Simulation summary

Crystal  Symmetry  Case  Functional  Remark  Result
tetragonal ZrBaN$_{2}$  P4/nmm  N$_{\mathrm{i}}$  r2SCAN with HSE06 band edges  further charges may be stable  emission peak if radiative (hole capture at charge 0) 0.61 eV; emission width at 300 K (hole capture at charge 0) 0.59 eV
wolframite-type scandium niobate  -  O$_{\mathrm{i}}$  r2SCAN with HSE06 band edges  -  emission peak if radiative (hole capture at charge -1) 0.98 eV
tetragonal BST50  I4mm  V$_{\mathrm{O}}$, site 4b at 0 0.5 0.01  DD-RSH-CAM  further charges may be stable; By its imaginary polar vibration the perfect crystal would distort at 0 K, and these numbers are for the undistorted form  emission peak if radiative (hole capture at charge +1) 2.85 eV
HfZrO4  P-1  Al on Hf's site  r2SCAN with HSE06 band edges  -  emission peak if radiative (electron capture at charge 0) 3.06 eV